First-principles data

Task: estimate the the study of doping limits (r²SCAN+rVV10, against HSE06's band edges) result for LaLuSe3 [Pnma].
Answer: n-type Fermi-level limit below E$_{C}$ -1.40 eV and VBM-referenced Fermi energy at the hole-doping limit -0.10 eV

Task: estimate the r2SCAN result for chalcopyrite CuInSe$_{2}$.
Answer: D$_{calc}$ 5.68 g/cc, signed distance to the hull of all other phases (positive above) -35 meV/atom and crystal binding energy relative to isolated atoms 3.40 eV/atom
In the lab, CuInSe2 (I-42d) shows a density of 5.77 g/cm³ (chalcopyrite) and a cohesive energy of 3.239 eV per atom (heat of atomization).